Q: What does DFT (r2SCAN) give for Mn₂TiGa (P4/mmm, No. 123)?
A: The bulk modulus is 108 GPa.

Task: estimate the DFT (r2SCAN) result for Sc₅HfRu₆ (Immm, No. 71).
Answer: bulk modulus 161 GPa

Q: What does DFT (r2SCAN) give for V₅RuGa₂ (P4̄m2, No. 115)?
A: The bulk modulus is 203 GPa.

Task: estimate the DFT (r2SCAN) result for Ag₂Zn₄Ga (C2/m, No. 12).
Answer: bulk modulus 89 GPa

Task: estimate the DFT (r2SCAN) result for OsGa₂ (Fddd, No. 70).
Answer: bulk modulus 202 GPa

Task: estimate the DFT (r2SCAN) result for AlNbO₄ (aluminium niobate) (Pnc2, No. 30).
Answer: bulk modulus 210 GPa

Task: estimate the DFT (r2SCAN) result for Sc₅SbSe₄ (Immm, No. 71).
Answer: bulk modulus 83 GPa

Q: What does DFT (r2SCAN) give for RhCuGa₂ (I4̄m2, No. 119)?
A: The bulk modulus is 165 GPa.

Task: estimate the DFT (r2SCAN) result for TaMnPt₆ (P4/mmm, No. 123).
Answer: bulk modulus 254 GPa

Task: estimate the DFT (r2SCAN) result for CaYSi4 (I-4m2).
Answer: bulk modulus 78 GPa

Q: What does DFT (r2SCAN) give for ScNiPtIn (F4̄3m, No. 216)?
A: The bulk modulus is 145 GPa.

Task: estimate the r²SCAN+rVV10 result for AgBiSbS₄ (Imma, No. 74).
Answer: bulk modulus 63 GPa